{"compound": "K₃TaO₈", "space_group": "I4̄2m", "system": "-0.75% biaxial strain in the (001) plane", "method": "DFT-LDA", "remark": "doubtful", "hole effective mass (harmonic mean over directions) [m₀]": 3.478}
{"compound": "Sn₂PbSeTe₂", "space_group": "P2₁/m", "method": "GLLB-SC", "remark": "doubtful", "hole effective mass (harmonic mean over directions) [m₀]": 0.088}
{"compound": "Sn2Ge2SSe3", "space_group": "Pm", "system": "+1.5% biaxial strain in the (001) plane", "method": "rVV10", "hole effective mass (harmonic mean over directions) [m₀]": 0.674, "strain energy [meV atom⁻¹]": 2.704, "direction-averaged in-plane stress σ_ip (positive for tension) [GPa]": 1.054}
{"compound": "Cd3Be3S5Se", "space_group": "P3m1", "method": "r²SCAN", "hole effective mass (harmonic mean over directions) [m₀]": 0.641}
{"compound": "ferroelectric LiNbO3", "space_group": "R3c", "method": "r2SCAN+D3(BJ)", "hole effective mass (harmonic mean over directions) [m₀]": 1.937}
{"compound": "SiO₂", "space_group": "Pccn", "system": "+1% biaxial strain in the (100) plane", "method": "GGA-PBEsol", "hole effective mass (harmonic mean over directions) [m₀]": 2.419, "strain energy [meV atom⁻¹]": 1.530, "direction-averaged in-plane stress σ_ip (positive for tension) [GPa]": 1.909}
{"compound": "BaNCTeCl", "space_group": "P2₁/m", "system": "+2.4% biaxial strain in the (100) plane, other dimensions held", "method": "GGA-PBE", "remark": "doubtful", "hole effective mass (harmonic mean over directions) [m₀]": 1.833}
{"compound": "Pb₃ZrTi₂O₉", "space_group": "Pmm2", "system": "+3% biaxial strain in the (010) plane", "method": "DFT-LDA", "hole effective mass (harmonic mean over directions) [m₀]": 0.485, "strain energy [meV atom⁻¹]": 12.56, "direction-averaged in-plane stress σ_ip (positive for tension) [GPa]": 5.127}
{"compound": "Na3LiS4", "space_group": "P-3m1", "system": "+2.4% biaxial strain in the (0001) plane, other dimensions held", "method": "DFT-LDA", "remark": "doubtful", "hole effective mass (harmonic mean over directions) [m₀]": 1.143}
{"compound": "LaLuO3", "space_group": "P3m1", "method": "AM05", "remark": "doubtful", "hole effective mass (harmonic mean over directions) [m₀]": 2.226}
{"compound": "Mg3Zn5O8", "space_group": "P3m1", "system": "+3% uniaxial strain along [1-100], other dimensions held", "method": "GGA-PBEsol", "hole effective mass (harmonic mean over directions) [m₀]": 0.756, "strain energy [meV atom⁻¹]": 6.374, "axial stress under uniaxial loading (tensile positive) [GPa]": 5.885}
{"compound": "YLaAl₂O₆", "space_group": "R3", "method": "r²SCAN", "hole effective mass (harmonic mean over directions) [m₀]": 1.948}